r2SCAN+rVV10 run on Mg2HgI4 (R-3m) finished: calculated band-gap energy = 3.26 eV